Computed values

When the reaction 6 AlH3(N(CH3)3)(g) + 2 WOF4(g) → W(s) + WO2F2(g) + 6 AlF(g) + 6 N(CH3)3(g) + 9 H2(g) is calculated with RPBE//rev-vdW-DF2 (remark: this method missed its lab check, putting depositions too far uphill), the reaction energy (electronic) is 2.24 eV, the thermodynamic driving force as ΔG of reaction at 200 °C, each gas at 1 bar is -7.30 eV, the thermodynamic driving force as ΔG of reaction at 300 °C, each gas at 1 bar is -9.15 eV and the thermodynamic driving force as ΔG of reaction at 400 °C, each gas at 1 bar is -11.00 eV. When the reaction Ru(acac)2(CO)2(g) + 2 SiH4(g) → Ru(s) + 2 SiH3OC(CH3)(CHC(CH3)(O))(g) + CHCOH(g) + 1/2 O2(g) (acac: acetylacetonate) is calculated with optB88-vdW//rev-vdW-DF2 (remark: this method missed its lab check, putting depositions too far uphill), the reaction energy (electronic) is 4.03 eV, the thermodynamic driving force as ΔG of reaction at 200 °C, each gas at 1 bar is 3.49 eV, the thermodynamic driving force as ΔG of reaction at 300 °C, each gas at 1 bar is 3.36 eV and the thermodynamic driving force as ΔG of reaction at 400 °C, each gas at 1 bar is 3.23 eV. We ran optB88-vdW//rev-vdW-DF2 on the reaction 5 Mo(CO)6(g) + 3/2 Si2Cl6(g) + 9/2 H2(g) → Mo5Si3(s) + 30 CO(g) + 9 HCl(g) (remark: this method missed its lab check, putting depositions too far uphill) and found that its reaction energy (electronic) is 29.69 eV, its thermodynamic driving force as ΔG of reaction at 200 °C, each gas at 1 bar is 8.74 eV, its thermodynamic driving force as ΔG of reaction at 300 °C, each gas at 1 bar is 4.72 eV and its thermodynamic driving force as ΔG of reaction at 400 °C, each gas at 1 bar is 0.77 eV. When the reaction Ru(CO)5(g) + 3/2 AlH(CH3)2(g) → RuAl(s) + 1/2 Al(CH3)3(g) + 5 CO(g) + 3/2 CH4(g) is calculated with optB88-vdW//rev-vdW-DF2 (remark: this method missed its lab check, putting depositions too far uphill), the reaction energy (electronic) is 0.52 eV, the thermodynamic driving force as ΔG of reaction at 200 °C, each gas at 1 bar is -2.21 eV, the thermodynamic driving force as ΔG of reaction at 300 °C, each gas at 1 bar is -2.76 eV and the thermodynamic driving force as ΔG of reaction at 400 °C, each gas at 1 bar is -3.30 eV.